First-principles data

DFT-r2SCAN run on Si11Sn (P3m1), Sb_Si center (site 7 of 11), 1 out of 44 finished: substitution energy = 1.00 eV
DFT (LDA) run on Mo3S6Te2V (P3m1), Br_S center (site 6 of 6), 1 out of 18 finished: density of states within about 0.4 eV of the Fermi level = 0.391 states/eV per atom, spin polarisation near the Fermi level = -8.75 %, net spin moment of the cell = 2.176 μB, largest spin moment on one atom = 0.753 μB
DFT-PBE run on CHf3N3Ti (P4mm) finished: energy of formation = -1.57 eV/atom
DFT-PBEsol run on AgLuO12V4 (P-1), neutral vanadium self-interstitial, 36 atoms/cell finished: net spin moment of the cell = 5 μB
DFT-PBEsol run on ordered PdGe0.5Si0.5 (Pmn21), (100) surface, t_film = 5.2 Å finished: density of states within about 0.2 eV of the Fermi level = 0.388 states/eV per atom
HSE06@PBE run on S5TeW3 (Cm) finished: computed smallest direct gap = 2.186 eV
r2SCAN0 run on Al2NP (R3m), neutral P_Al center (4-fold site), 28 atoms/cell (remark: doubtful) finished: net spin moment of the cell = 0.251 μB, largest spin moment on one atom = 0.013 μB
DFT-PBE run on Ba2SnPbHf4O12 (Pmm2) finished: density = 8.523 g/cm³, mean distance to the nearest neighbour = 2.164 Å, lattice constant a = 5.898 Å, lattice constant b = 8.338 Å, lattice constant c = 5.969 Å, mean distance from Sn to its nearest neighbour = 2.244 Å
PET-OMat-S (machine-learned potential) run on Ni2Sc2Sn (P4/mbm) finished: energy of formation = -0.62 eV/atom
DFT (LDA) run on ordered Ge0.5Si0.5O2 (I41md), Sn_Ge center, 1 out of 6 (remark: doubtful) finished: substitution energy = 1.21 eV
DFT-HSE06 run on ordered Hf0.25Zr0.5Ti0.25O2 (Cmm2), neutral Vac_O center (site 4 of 4), 24 atoms/cell finished: computed widest gap near the Fermi level = 2.725 eV, computed gap between filled and empty levels = 1.298 eV
DFT-PBEsol run on Cr2F3Cl3, sheet finished: lattice constant a = 5.563 Å, height between the outermost atoms = 2.345 Å
DFT-PBEsol run on orthorhombic B2Ru finished: energy of formation = -0.32 eV/atom
optB88-vdW run on LaNbO8Si2 (I-4m2), (100) surface, t_film = 6.9 Å (remark: doubtful: it includes the strain energy of another functional's geometry) finished: surface energy = 0.72 J/m2
r2SCAN+SOC run on TaW2N3 (P-6m2), (11-20) surface, 8.7 Å film finished: work function = 4.54 eV
DFT-PBEsol run on OZn, As_O center, 1 out of 18 finished: net spin moment of the cell = 1.014 μB, largest spin moment on one atom = 0.255 μB
DFT-PBEsol run on CdCl2, Sb_Cd center in a sheet, with 25% antimony finished: computed widest gap near the Fermi level = 1.866 eV, computed gap between filled and empty levels = 0.518 eV
DFT-PBE run on ordered In0.5Ga0.5P (P3m1) finished: volume = 23.6 Å³/atom
DFT-PBE run on ordered TiSe0.5S0.5 (Imm2) finished: mean Fermi velocity = 2.155 10⁵ m/s
DFT-r2SCAN run on CSi5 (I-4m2) finished: energy of formation = 0.23 eV/atom
HSE06@PBE run on AsGa6P3Sb2 (C2), (100) surface, t_film = 12.3 Å finished: electron affinity = 3.80 eV
RPBE run on NbRu2Ti (P4/mmm), (110) surface, t_film = 6.5 Å finished: work function = 4.05 eV
DFT-PBEsol run on As2Cd2O7, (110) thin film, ≈11 Å thick, O → Se substitution at the outermost O sites finished: electron affinity = 4.73 eV
DFT-PBE run on delta-AuSn (P63/mmc), (11-20) surface, t_film = 8.6 Å finished: surface energy = 0.71 J/m2